Compound & System & Functional & Remark & Result \\
\hline
the aqueous equilibrium [MoOCl(OH)2(H2O)2] + Cl⁻ + H⁺ ⇌ [MoOCl2(OH)(H2O)2] + H2O & - & r2SCAN-D4/SMD//B3LYP-D4 with 12 explicit outer waters & not checked against measurements, and ωB97M-V/SMD's mean absolute error on binding constants is 1.8 log units & log K value for the reaction at 25 °C -2.0 \\
complexation of aqueous As(OH)$_{3}$ by C$_{2}$H$_{2}$O$_{4}$ to form As(C$_{2}$O$_{4}$)(OH) plus 2 H$_{2}$O & ligand, in any protonation state: oxalate & ωB97M-V/C-PCM//B3LYP-D4 with no outer waters & not checked against measurements, and ωB97M-V/SMD's mean absolute error on binding constants is 8.1 log units & log K value for the reaction at 25 °C -2.6 \\
the aqueous equilibrium [Hf(OH)4(H2O)2] + C3H4O4 ⇌ [Hf(C3H2O4)(OH)2(H2O)4] & ligand, in any protonation state: malonate & r2SCAN-D4/SMD//B3LYP-D4 with 12 explicit outer waters & not checked against measurements, and ωB97M-V/SMD's mean absolute error on binding constants is 1.8 log units & log K value for the reaction at 25 °C 8.6 \\
aqueous conversion of [MoO$_{3}$F(OH)]²⁻ to [MoO$_{3}$F$_{2}$(H$_{2}$O)]²⁻ by uptake of one neutral HF molecule & - & LC-ωPBE-D3(BJ)/SMD//B3LYP-D4 with no outer waters & not checked against measurements, and ωB97M-V/SMD's mean absolute error on binding constants is 8.1 log units & log K value for the reaction at 25 °C 4.7 \\
complexation of aqueous TaO(OH)$_{3}$(H$_{2}$O)$_{2}$ by C$_{2}$H$_{2}$O$_{4}$ to form Ta(C$_{2}$O$_{4}$)(OH)$_{3}$(H$_{2}$O) plus 2 H$_{2}$O & ligand, in any protonation state: oxalate & ωB97M-V/C-PCM//B3LYP-D4 with no outer waters & not checked against measurements, and ωB97M-V/SMD's mean absolute error on binding constants is 8.1 log units & log K value for the reaction at 25 °C 13.9 \\
the aqueous equilibrium [AsO2(OH)2]⁻ + C4H6O6 ⇌ [As(C4H3O6)(OH)3]⁻ + H2O & ligand, in any protonation state: L-tartrate & ωB97M-V/SMD//B3LYP-D4 with no outer waters & not checked against measurements, and ωB97M-V/SMD's mean absolute error on binding constants is 8.1 log units & log K value for the reaction at 25 °C 4.6; Δ$_{r}$G° at 25 °C -26.0 kJ/mol \\
ligand-exchange equilibrium [SiO(OH)$_{3}$]⁻ + C$_{4}$H$_{6}$O$_{6}$ ⇌ [Si(C$_{4}$H$_{4}$O$_{6}$)(OH)$_{3}$]⁻ + H$_{2}$O in water & ligand, in any protonation state: L-tartrate & ωB97M-V/SMD//B3LYP-D4 with 12 explicit outer waters plus a DLPNO-CCSD(T) correction found without them & not checked against measurements, and ωB97M-V/SMD's mean absolute error on binding constants is 1.8 log units & log K value for the reaction at 25 °C 5.8 \\
aqueous equilibrium [NbO(OH)4(H2O)]⁻ + C6H6O2 ⇌ [NbO(C6H4O2)(OH)2(H2O)]⁻ + 2 H2O & ligand, in any protonation state: catecholate & ωB97M-V/SMD//B3LYP-D4 with 12 explicit outer waters & not checked against measurements, and ωB97M-V/SMD's mean absolute error on binding constants is 1.8 log units & log K value for the reaction at 25 °C 7.6; Δ$_{r}$G° at 25 °C -43.4 kJ/mol \\
ligand-exchange equilibrium [MoO$_{2}$(OH)$_{2}$(H$_{2}$O)] + C$_{4}$H$_{6}$O$_{6}$ ⇌ [MoO$_{2}$(C$_{4}$H$_{5}$O$_{6}$)(OH)(H$_{2}$O)] + H$_{2}$O in water & ligand, in any protonation state: L-tartrate & ωB97M-V/SMD//B3LYP-D4 with 12 explicit outer waters plus a DLPNO-CCSD(T) correction found without them & not checked against measurements, and ωB97M-V/SMD's mean absolute error on binding constants is 1.8 log units & log K value for the reaction at 25 °C 8.8 \\
ligand-exchange equilibrium [Sb(OH)$_{6}$]⁻ + HF ⇌ [SbF(OH)$_{5}$]⁻ + H$_{2}$O in water & - & ωB97M-V/SMD//B3LYP-D4 with 12 explicit outer waters & not checked against measurements, and ωB97M-V/SMD's mean absolute error on binding constants is 1.8 log units & log K value for the reaction at 25 °C 4.1; Δ$_{r}$G° at 25 °C -23.2 kJ/mol \\
ligand-exchange equilibrium [WO$_{2}$(OH)$_{2}$(H$_{2}$O)$_{2}$] + H$_{2}$O$_{2}$ ⇌ [WO(O$_{2}$)(OH)$_{2}$(H$_{2}$O)$_{2}$] + H$_{2}$O in water & ligand, in any protonation state: peroxide & r2SCAN-D4/SMD//B3LYP-D4 with 12 explicit outer waters & not checked against measurements, and ωB97M-V/SMD's mean absolute error on binding constants is 1.8 log units & log K value for the reaction at 25 °C 4.3 \\
ligand-exchange equilibrium [Ge(OH)$_{4}$] + C$_{3}$H$_{6}$O$_{3}$ ⇌ [Ge(C$_{3}$H$_{4}$O$_{3}$)(OH)$_{2}$(H$_{2}$O)] + H$_{2}$O in water & ligand, in any protonation state: L-lactate & r2SCAN-D4/SMD//B3LYP-D4 with no outer waters & not checked against measurements, and ωB97M-V/SMD's mean absolute error on binding constants is 8.1 log units & log K value for the reaction at 25 °C -0.2 \\
aqueous conversion of Hf(OH)$_{4}$(H$_{2}$O)$_{2}$, H$_{2}$NSO$_{3}$⁻ and H⁺ into Hf(H$_{2}$NSO$_{3}$)(OH)$_{3}$(H$_{2}$O)$_{2}$ plus H$_{2}$O & ligand, in any protonation state: sulfamate & DLPNO-CCSD(T)/CBS//B3LYP-D4 plus ωB97M-V/SMD solvation with no outer waters and a literature proton hydration energy & not checked against measurements, and ωB97M-V/SMD's mean absolute error on binding constants is 8.1 log units & log K value for the reaction at 25 °C 6.6 \\
the aqueous equilibrium [Zr(OH)4(H2O)2] + C2H4O3 ⇌ [Zr(C2H2O3)(OH)2(H2O)3] + H2O & ligand, in any protonation state: glycolate & r2SCAN-D4/SMD//B3LYP-D4 with 12 explicit outer waters & not checked against measurements, and ωB97M-V/SMD's mean absolute error on binding constants is 1.8 log units & log K value for the reaction at 25 °C 9.7 \\
the aqueous equilibrium [TeO(OH)5]⁻ + C2H4O2 ⇌ [TeO(C2H3O2)(OH)4]⁻ + H2O & ligand, in any protonation state: acetate & ωB97M-V/C-PCM//B3LYP-D4 with no outer waters & not checked against measurements, and ωB97M-V/SMD's mean absolute error on binding constants is 8.1 log units & log K value for the reaction at 25 °C -0.2 \\
the aqueous equilibrium [Si(C2H4NO2)(OH)5]²⁻ + C2H5NO2 ⇌ [Si(C2H4NO2)2(OH)4]²⁻ + H2O & ligand, in any protonation state: glycinate & PBE0-D3(BJ)/SMD//B3LYP-D4 with 12 explicit outer waters & not checked against measurements, and ωB97M-V/SMD's mean absolute error on binding constants is 1.8 log units & log K value for the reaction at 25 °C -2.0 \\
complexation of aqueous Ti(OH)$_{4}$(H$_{2}$O)$_{2}$ by C$_{3}$H$_{4}$O$_{4}$ to form TiO(C$_{3}$H$_{2}$O$_{4}$)(H$_{2}$O)$_{3}$ plus 2 H$_{2}$O & ligand, in any protonation state: malonate & ωB97M-V/SMD//B3LYP-D4 with no outer waters & not checked against measurements, and ωB97M-V/SMD's mean absolute error on binding constants is 8.1 log units & log K value for the reaction at 25 °C 8.3; Δ$_{r}$G° at 25 °C -47.2 kJ/mol \\
ligand-exchange equilibrium [Ge(OH)$_{4}$] + C$_{6}$H$_{6}$O$_{2}$ ⇌ [Ge(C$_{6}$H$_{4}$O$_{2}$)(OH)$_{2}$(H$_{2}$O)] + H$_{2}$O in water & ligand, in any protonation state: catecholate & LC-ωPBE-D3(BJ)/SMD//B3LYP-D4 with no outer waters & not checked against measurements, and ωB97M-V/SMD's mean absolute error on binding constants is 8.1 log units & log K value for the reaction at 25 °C -2.3 \\
ligand exchange [Sn(OH)$_{6}$]²⁻ + C$_{3}$H$_{4}$O$_{4}$ → [Sn(C$_{3}$H$_{2}$O$_{4}$)(OH)$_{4}$]²⁻ + 2 H$_{2}$O in water & ligand, in any protonation state: malonate & LC-ωPBE-D3(BJ)/SMD//B3LYP-D4 with no outer waters & not checked against measurements, and ωB97M-V/SMD's mean absolute error on binding constants is 8.1 log units & log K value for the reaction at 25 °C 17.8 \\
aqueous conversion of Hf(OH)$_{4}$(H$_{2}$O)$_{2}$, CH$_{3}$O$_{3}$S⁻ and H⁺ into Hf(CH$_{3}$O$_{3}$S)(OH)$_{3}$(H$_{2}$O)$_{2}$ plus H$_{2}$O & ligand, in any protonation state: methanesulfonate & ωB97M-V/SMD//B3LYP-D4 with no outer waters and a literature proton hydration energy & not checked against measurements, and ωB97M-V/SMD's mean absolute error on binding constants is 8.1 log units & log K value for the reaction at 25 °C 5.3; Δ$_{r}$G° at 25 °C -30.2 kJ/mol \\
aqueous conversion of [WO$_{4}$]²⁻ to [WO$_{2}$(C$_{2}$O$_{4}$)(OH)$_{2}$]²⁻ by uptake of one neutral C$_{2}$H$_{2}$O$_{4}$ molecule & ligand, in any protonation state: oxalate & DLPNO-CCSD(T)/CBS//B3LYP-D4 plus ωB97M-V/SMD solvation with no outer waters & not checked against measurements, and ωB97M-V/SMD's mean absolute error on binding constants is 8.1 log units & log K value for the reaction at 25 °C 14.2 \\
ligand-exchange equilibrium [Hf(OH)$_{4}$(H$_{2}$O)$_{2}$] + C$_{3}$H$_{6}$O$_{3}$ ⇌ [Hf(C$_{3}$H$_{4}$O$_{3}$)(OH)$_{2}$(H$_{2}$O)$_{3}$] + H$_{2}$O in water & ligand, in any protonation state: L-lactate & ωB97M-V/C-PCM//B3LYP-D4 with no outer waters & not checked against measurements, and ωB97M-V/SMD's mean absolute error on binding constants is 8.1 log units & log K value for the reaction at 25 °C 5.0 \\
aqueous speciation reaction [ZrCl$_{3}$(OH)(H$_{2}$O)$_{2}$] + Cl⁻ + H⁺ = [ZrCl$_{4}$(H$_{2}$O)$_{2}$] + H$_{2}$O & - & DLPNO-CCSD(T)/CBS//B3LYP-D4 plus ωB97M-V/SMD solvation with no outer waters and a literature proton hydration energy & not checked against measurements, and ωB97M-V/SMD's mean absolute error on binding constants is 8.1 log units & log K value for the reaction at 25 °C 5.0 \\
the aqueous equilibrium [SnF5(OH)]²⁻ + HF ⇌ [SnF6]²⁻ + H2O & - & ωB97M-V/C-PCM//B3LYP-D4 with no outer waters & not checked against measurements, and ωB97M-V/SMD's mean absolute error on binding constants is 8.1 log units & log K value for the reaction at 25 °C 8.2 \\
ligand-exchange equilibrium [BF$_{2}$(OH)(H$_{2}$O)] + HF ⇌ [BF$_{3}$(H$_{2}$O)] + H$_{2}$O in water & - & ωB97M-V/SMD//B3LYP-D4 with 12 explicit outer waters plus a DLPNO-CCSD(T) correction found without them & not checked against measurements, and ωB97M-V/SMD's mean absolute error on binding constants is 1.8 log units & log K value for the reaction at 25 °C 2.9 \\
ligand-exchange equilibrium [Ge(H$_{2}$PO$_{4}$)(OH)$_{3}$(H$_{2}$O)] + H$_{3}$PO$_{4}$ ⇌ [Ge(H$_{2}$PO$_{4}$)$_{2}$(OH)$_{2}$(H$_{2}$O)] + H$_{2}$O in water & ligand, in any protonation state: phosphate & DLPNO-CCSD(T)/CBS//B3LYP-D4 plus ωB97M-V/SMD solvation with no outer waters & not checked against measurements, and ωB97M-V/SMD's mean absolute error on binding constants is 8.1 log units & log K value for the reaction at 25 °C 0.3 \\
reaction [Ge(OH)$_{6}$]²⁻ + H$_{2}$O$_{2}$ ⇌ [Ge(HO$_{2}$)(OH)$_{5}$]²⁻ + H$_{2}$O in aqueous solution & ligand, in any protonation state: peroxide & ωB97M-V/SMD//B3LYP-D4 with 12 explicit outer waters plus a DLPNO-CCSD(T) correction found without them & not checked against measurements, and ωB97M-V/SMD's mean absolute error on binding constants is 1.8 log units & log K value for the reaction at 25 °C 4.1 \\
aqueous equilibrium [TaO(OH)4(H2O)]⁻ + C2H5NO2 ⇌ [TaO(C2H4NO2)(OH)3]⁻ + 2 H2O & ligand, in any protonation state: glycinate & ωB97M-V/SMD//B3LYP-D4 with no outer waters & not checked against measurements, and ωB97M-V/SMD's mean absolute error on binding constants is 8.1 log units & log K value for the reaction at 25 °C 6.8; Δ$_{r}$G° at 25 °C -39.0 kJ/mol \\
aqueous equilibrium [AsO2(OH)2]⁻ + C3H4O4 ⇌ [As(C3H2O4)(OH)4]⁻ & ligand, in any protonation state: malonate & ωB97M-V/SMD//B3LYP-D4 with 12 explicit outer waters plus a DLPNO-CCSD(T) correction found without them & not checked against measurements, and ωB97M-V/SMD's mean absolute error on binding constants is 1.8 log units & log K value for the reaction at 25 °C -9.3 \\
complexation of aqueous Zr(OH)$_{4}$(H$_{2}$O)$_{2}$ by C$_{3}$H$_{7}$NO$_{2}$ to form Zr(C$_{3}$H$_{6}$NO$_{2}$)(OH)$_{3}$(H$_{2}$O) plus 2 H$_{2}$O & ligand, in any protonation state: L-alaninate & LC-ωPBE-D3(BJ)/SMD//B3LYP-D4 with no outer waters & not checked against measurements, and ωB97M-V/SMD's mean absolute error on binding constants is 8.1 log units & log K value for the reaction at 25 °C 7.6 \\
the aqueous equilibrium [Ta(HPO4)(OH)3(H2O)2] + H3PO4 ⇌ [Ta(H2PO4)2(OH)3(H2O)] + H2O & ligand, in any protonation state: phosphate & ωB97M-V/SMD//B3LYP-D4 with 12 explicit outer waters & not checked against measurements, and ωB97M-V/SMD's mean absolute error on binding constants is 1.8 log units & log K value for the reaction at 25 °C -1.2; Δ$_{r}$G° at 25 °C 6.6 kJ/mol \\
the aqueous equilibrium [Hf(OH)2(H2O)6]²⁺ + C3H4O4 ⇌ [Hf(C3H2O4)(H2O)6]²⁺ + 2 H2O & ligand, in any protonation state: malonate & ωB97M-V/SMD//B3LYP-D4 with no outer waters & not checked against measurements, and ωB97M-V/SMD's mean absolute error on binding constants is 8.1 log units & log K value for the reaction at 25 °C 6.7; Δ$_{r}$G° at 25 °C -38.2 kJ/mol \\